Computed values

Compound & System & Theory & Remark & ⁶⁷Zn quadrupolar coupling constant C_Q [MHz] \\
\hline
low-density a-InGaZnO$_{4}$ (ρ = 5.24 g/cm³) & Zn atom (bonded to 4 O at 1.91 to 2.03 Å), pristine structure from quench run 5 & LAK on r2SCAN geometries & such values missed their lab check; a learned potential made the glass & 35.4 \\